Calculated properties

r2SCAN+rVV10 and r2SCAN predicts that Ba1 S4 Sn1 Zn1 (#43) has a largest squared electromechanical coupling factor for thickness-shear vibration of 0.1 %, a maximum clamped-film piezoelectric constant e31,f of 0.07 C m⁻² and a maximum harvesting FOM (e31,f)²/(ε_0ε_r) of 0.06 GPa.
r2SCAN+U gives F4 Mn1 Na1 (#14) a Na RMS displacement per axis at 298 K of 0.127 Å, a Mn RMS displacement per axis at 298 K of 0.090 Å and a F RMS displacement per axis at 298 K of 0.129 Å.
DFT-r2SCAN gives Ca5 O14 Te3 (#64) a frequency of the strongest IR mode of 334 cm⁻¹, a maximum IR mode intensity of 1515 km/mol, a summed IR intensity ΣI_IR of 15642 km/mol and a maximum polar-mode LO frequency ωLO of 806 cm⁻¹.
PBEsol + spin-orbit coupling gives Ta3 W1 (#123) a temperature coefficient of resistivity at 300 K of 0.35 % per K, a specific electrical resistance at 77 K of 1.8 micro-ohm cm, an electrical resistivity ρ at 300 K of a 8 nm wire oriented along the most favourable of the three axes of 16 micro-ohm cm, a current-weighted electron mean free path at 300 K of 5.5 nm, a Drude lifetime τD at T = 300 K of 7.1 fs and a Wiedemann–Franz electronic thermal conductivity at 300 K of 69 W/m·K.